DFT results

Within r²SCAN+D3(BJ), BePbSb2 (space group I-42d) (-1% biaxial strain in the (100) plane) is found to have a N(E) within ~0.2 eV of E_F of 0.104 states/eV per atom, an E_strained − E_unstrained of 1.404 meV atom⁻¹ and a direction-averaged in-plane stress σ_ip (positive for tension) of -0.772 GPa.
GaAlAs2 (space group P3m1) was studied in GW (G0W0@PBE), where its calculated E_gap equals 1.5 eV.
Within r²SCAN, Cs3Bi3Te2SSe3 (space group Cm) is found to have a calculated E_gap of 1.3 eV.
Mo4S7Se (space group Cm) was studied in rev-vdW-DF2 (remark: doubtful: it includes the strain energy of another functional's geometry), where its E_form equals -1.0 eV per atom.
Within PBEsol, Hg2Ge2P3As (space group C2) is found to have an E_form of 0.0 eV per atom.
LiAgAl2Se4 (space group I-42m) (under +5.4% shear between [110] and [001]) was studied in WC, where its calculated E_gap equals 1.4 eV.
B2 TiRu (under +4.5% shear between [001] and [110]) was studied in PBEsol (remark: without LO-TO splitting), where its ω_max(Γ) equals 243 cm⁻¹.
Within r²SCAN, FeRh2In (space group P4/mmm) (-4.5% axial strain along [100] at fixed cross-section) is found to have a N(E) within ~0.2 eV of E_F of 0.487 states/eV per atom, a mean carrier speed at the Fermi energy of 3.922 10⁵ m/s, a spin polarization P close to the Fermi level of -42.29 %, a maximum local spin moment of 3.433 Bohr magnetons, an E_strained − E_unstrained of 23.38 meV atom⁻¹ and a tension-positive uniaxial stress of -12.82 GPa.
Within HSE06, AgVF6 (space group C2/m) (under uniaxial strain of +2% in the [010] direction) is found to have a calculated minimum vertical band gap of 2.131 eV.
Y2Mn2Ga (space group Cmmm) was studied in TM, where its N(E) within ~0.2 eV of E_F equals 0.891 states/eV per atom.
Within GW (G0W0@HSE06), BaO (space group P6_3/m) is found to have a calculated E_gap of 2.9 eV. When BaO (Fm-3m) is measured, the band gap is 4.2 eV (single crystal).
Within LDA, YSc2InN (space group P4/mmm) (+1.5% axial strain along [110] at fixed cross-section) is found to have a calculated E_gap of 0.0 eV.
Within LMBJ, Ag2BiSbSe4 (space group P2/m) is found to have a harmonic mean of the directional hole effective masses of 0.407 m_0.
LaGa2Sb (space group P4/mmm) was studied in r²SCAN+SOC, where its V/N equals 24 Å³ per atom.
Within HSEsol, GeSbSe3 (space group R-3) is found to have a calculated E_gap of 0.2 eV.
Within PBEsol, Hf2PtS4Se2 (space group C2/m) (remark: doubtful: it includes the strain energy of another functional's geometry) is found to have an E_form of -1.1 eV per atom.